Simulation summary

formula  symmetry  case  method  remark  result
m-hafnium oxide  -  substitutional copper on the hafnium site, charge 0, spin 1/2, about C1 symmetry, nucleus: Hf with 7 O at 2.04 to 2.24 Å, 2.09 Å from the atom with the most spin  PBEsol on HSE06 geometries  a lower, rearranged state exists  N↑ − N↓ in the atom's Voronoi cell -0.006 electrons
diamond cubic silicon  -  substitutional platinum, charge -1, spin 1/2, about C1 symmetry, nucleus: Si with 1 Pt at 2.32 Å and 3 Si at 2.34 to 2.40 Å, 2.32 Å from the atom with the most spin  DFT-HSE06  not the lowest state that a search found; the ground state is unsure  N↑ − N↓ in the atom's Voronoi cell 0.122 electrons; local s-channel spin population (PAW-sphere projection) 0.008 electrons; PAW-sphere p spin population of the atom 0.037 electrons; d-orbital spin population in the atom's PAW sphere 0.003 electrons
α-quartz silica  -  substitutional germanium on the silicon site adjacent to substitutional germanium on the silicon site, charge -1, spin 1/2, about C1 symmetry, nucleus: Si with 4 O at 1.58 to 1.63 Å, 3.2 Å from the atom with the most spin  DFT-HSE06  this charge is never the stable one  N↑ − N↓ in the atom's Voronoi cell 0.004 electrons; local s-channel spin population (PAW-sphere projection) 0.002 electrons; PAW-sphere p spin population of the atom 0.002 electrons
ordered Hf$_{0.5}$Zr$_{0.5}$O$_{2}$  Pc, #7  substitutional iron on the hafnium site, polar orthorhombic phase, Hf and Zr in alternate (001) planes, charge -1, spin 5/2, about C1 symmetry, nucleus: Fe with 6 O at 1.97 to 2.23 Å, part of the defect and with the most spin  PBEsol on HSE06 geometries  -  N↑ − N↓ in the atom's Voronoi cell 4.052 electrons
4H-silicon carbide  -  substitutional nitrogen on the carbon site adjacent to substitutional oxygen on the carbon site, 4H polytype, charge 0, spin 1/2, on the hexagonal site of C and the quasi-cubic site of C, about Cs symmetry, nucleus: Si with 2 C at 1.87 Å and 1 Si at 2.47 Å, with the most spin  r2SCAN on HSE06 geometries  this charge is never the stable one  N↑ − N↓ in the atom's Voronoi cell 0.481 electrons
monoclinic ZrO2  P21/c  F on O's site, charge 0, spin 1/2, on the O site with 3 Zr at a mean 2.09 Å, about C1 symmetry, nucleus: Zr with 7 O at 2.06 to 2.29 Å, 5.73 Å from the atom with the most spin  r2SCAN on HSE06 geometries  -  N↑ − N↓ in the atom's Voronoi cell 0.011 electrons
zinc-blende Si$_{0.5}$Ge$_{0.5}$  -  substitutional nitrogen on the silicon site, an ordered alloy, charge 0, spin 1/2, about Td symmetry, nucleus: Ge with 4 Si at 2.40 to 2.41 Å, 8.05 Å from the atom with the most spin, mean of 12 alike  DFT-HSE06  -  N↑ − N↓ in the atom's Voronoi cell 0.004 electrons; local s-channel spin population (PAW-sphere projection) 0.001 electrons
β-silicon nitride  P6$_{3}$/m, #176  substitutional hafnium on the silicon site, charge -1, spin 1/2, about Cs symmetry, nucleus: Si with 4 N at 1.67 to 1.74 Å, 3.24 Å from the atom with the most spin  r2SCAN on HSE06 geometries  -  N↑ − N↓ in the atom's Voronoi cell 0.003 electrons
sinoite (disilicon dinitride oxide)  -  substitutional carbon on the nitrogen site adjacent to a nitrogen vacancy, charge -1, spin 1/2, about C1 symmetry, nucleus: Si with 1 O at 1.62 Å and 3 N at 1.70 to 1.72 Å, 2.95 Å from the atom with the most spin  DD-PBE0 on HSE06 geometries  -  N↑ − N↓ in the atom's Voronoi cell 0.011 electrons
wurtzite zinc oxide  P6$_{3}$mc, #186  substitutional phosphorus on the oxygen site, charge 0, spin 1/2, about C1 symmetry, nucleus: P with 4 Zn at 2.26 to 2.29 Å, part of the defect and with the most spin  DD-PBE0 on HSE06 geometries  -  N↑ − N↓ in the atom's Voronoi cell 0.544 electrons
zinc-blende InP  F-43m  vacancy of In, charge -2, spin 1/2, about C3v symmetry, nucleus: P with 3 In at 2.51 to 2.53 Å, 4.0 Å from the atom with the most spin, mean of 3 alike  PBEsol on HSE06 geometries  -  N↑ − N↓ in the atom's Voronoi cell 0.029 electrons
sapphire (alumina)  -  substitutional zirconium on the aluminum site, charge 0, spin 1/2, about C1 symmetry, nucleus: Zr with 6 O at 1.99 to 2.19 Å, part of the defect and with the most spin  PBEsol on HSE06 geometries  -  N↑ − N↓ in the atom's Voronoi cell 0.662 electrons
hafnium silicate (HfSiO$_{4}$)  I4$_{1}$/amd, #141  substitutional boron on the silicon site, charge +1, spin 1, about C2v symmetry, nucleus: Hf with 8 O at 2.11 to 2.28 Å, 3.99 Å from the atom with the most spin  DD-PBE0 on HSE06 geometries  a lower, rearranged state exists  N↑ − N↓ in the atom's Voronoi cell 0.002 electrons